Computed values

SevenNet-l3i5 (machine-learned potential) gives SrSbAsO6 (P312) (+3% shear strain between [1-100] and [0001]) an energy difference ΔE with respect to the unstrained lattice of 1.483 meV/atom and a tangential stress of 1.128 GPa.